[r2SCAN] ZrOsP (Pnma): absorption cross section per unit volume of a small sphere in water from 400 to 700 nm = 10 μm²/μm³, absorption cross section per unit volume of a small sphere in water from 700 to 1350 nm = 3.0 μm²/μm³